Calculated properties

Q: What does r2SCAN+rVV10 give for Tl2SnAs2O6 (space group P-3m1)?
A: The number of 6s electrons per thallium atom in filled states is 1.8, the occupied Tl 6s band centre relative to the VBM is -3.51 eV, the number of 6p electrons per thallium atom in filled states is 0.7, the occupied Tl 6p band centre relative to the VBM is -2.77 eV, the number of 5s electrons per tin atom in filled states is 0.7 and the occupied Sn 5s band centre relative to the VBM is -7.40 eV.

Q: What does r2SCAN give for M-fergusonite lutetium niobate?
A: The single-crystal elastic constant C46 is -1.9 GPa.

Q: What does r2SCAN give for Zn8AuIr2 (space group Cmmm)?
A: The ε2^inter(3 eV) is 14 and the ε2^inter(5 eV) is 7.2.

Task: estimate the r2SCAN result for LaHfAu2Ga2 (space group P-6m2).
Answer: real part of the dielectric function at 633 nm 2.0 and ε″(633 nm) 15

Task: estimate the r2SCAN result for NbZrLaN3 (space group P21/m).
Answer: intensity reflection coefficient at 450 nm 36 %, intensity reflection coefficient at 550 nm 33 %, intensity reflection coefficient at 633 nm 34 % and intensity reflection coefficient at 650 nm 35 %

Task: estimate the r2SCAN+rVV10 result for Y3Te2S (space group P-3m1).
Answer: Y 4d PDOS at EF (states/eV/Y atom) 1.15, Te 5s PDOS at EF (states/eV/Te atom) 0.009, Te 5p PDOS at EF (states/eV/Te atom) 0.12 and S 3p PDOS at EF (states/eV/S atom) 0.066

Q: What does r2SCAN give for GdCr4Al8 (space group I4/mmm)?
A: The unsigned quadrupole coupling constant (QCC) of Cr is 11.4 MHz and the highest Cr NQR frequency is 5.78 MHz.

Task: estimate the r2SCAN result for Ga3Y5 (space group P4/ncc).
Answer: average Y Bader charge 1.37 e and average Ga Bader charge -2.25 e

Task: estimate the r2SCAN result for AuPt2Mg3 (space group P4/mmm).
Answer: ρλ along the worst axis 13.7 ×10⁻¹⁶ Ω m²

Task: estimate the r2SCAN+rVV10 result for AuBaAs (space group P-6m2).
Answer: density of states at the Fermi level with spin-orbit coupling 0.05 per eV per atom

Task: estimate the r2SCAN result for Bi3AgPd12 (space group P4/mmm).
Answer: formation energy from the elements -0.20 eV/atom

Q: What does r2SCAN give for NaLi2SbCl6 (space group R3)?
A: The splitting of the top two valence bands is 0.98 eV.

Task: estimate the r2SCAN result for Zn2Au5Sr (space group Immm).
Answer: EFG Vzz (Sr) -3.59 ×10²¹ V/m², asymmetry parameter of the electric field gradient at Sr 0.94, unsigned quadrupole coupling constant (QCC) of Sr 26.5 MHz, highest Sr NQR frequency 4.08 MHz, EFG Vzz (Zn) 5.27 ×10²¹ V/m² and asymmetry parameter of the electric field gradient at Zn 0.32

Task: estimate the r2SCAN result for the 121Sb Mössbauer spectrum of Hf3Pt4Bi2Sb2 (space group I-42m).
Answer: antimony isomer shift referenced to InSb 1.77 mm/s, nuclear quadrupole coupling constant of antimony 4.23 mm/s, EFG Vzz (Sb) -9.66 ×10²¹ V/m² and asymmetry parameter of the electric field gradient at Sb 0.09

Q: What does r2SCAN+rVV10 shifted to the HSE06 gap give for Rb4Te2S5 (space group Cm)?
A: The long-wavelength index of refraction is 2.02, the ε_inf is 4.09, the index of refraction n for 589 nm light is 2.14, the birefringence Δn at long wavelengths is 0.286, the Δn at 589 nm is 0.335 and the direct-transition absorption onset at α = 1 × 10⁴ cm⁻¹ is 2.38 eV.

Task: estimate the r2SCAN result for Cs2SeOF4 (space group Cmcm).
Answer: formation energy relative to the convex hull 0.0 meV/atom, E_coh 3.57 eV/atom and D_calc 4.33 g cm⁻³